## ordered Hf₀.₅Zr₁.₅MoSi₂ (Amm2)
r2SCAN meta-GGA results
transverse elastic wave velocity in the polycrystal: 3.885 km s⁻¹
Debye temperature from elastic wave velocities: 498.8 K

## ordered Sn₀.₆Si₀.₄ (Imma)
r2SCAN meta-GGA results
transverse elastic wave velocity in the polycrystal: 2.711 km s⁻¹
Debye temperature from elastic wave velocities: 293.0 K

## ordered Ta₀.₇₅Nb₀.₂₅NO (Cm)
MACE-MPA-0 (machine-learned potential) results
transverse elastic wave velocity in the polycrystal: 2.918 km s⁻¹
Debye temperature from elastic wave velocities: 406.3 K

## La₆Ag₃Au (Amm2)
MACE-MPA-0 (machine-learned potential) results
transverse elastic wave velocity in the polycrystal: 1.486 km s⁻¹
Debye temperature from elastic wave velocities: 160.2 K

## Ti₄Cu₂AlPt₃ (Amm2)
EAM (force field) results
transverse elastic wave velocity in the polycrystal: 1.878 km s⁻¹
Debye temperature from elastic wave velocities: 254.4 K

## TiV₅Pt₂ (P4̄m2)
r2SCAN meta-GGA results
transverse elastic wave velocity in the polycrystal: 3.275 km s⁻¹
Debye temperature from elastic wave velocities: 451.2 K

## ordered AgTa₀.₇₅Nb₀.₂₅O₃ (Im3̄m)
DFT (PBEsol) results
transverse elastic wave velocity in the polycrystal: 3.247 km s⁻¹
Debye temperature from elastic wave velocities: 468.5 K

## MnFe₂ZnN (P4/mmm)
r2SCAN meta-GGA results
transverse elastic wave velocity in the polycrystal: 2.933 km s⁻¹
Debye temperature from elastic wave velocities: 435.5 K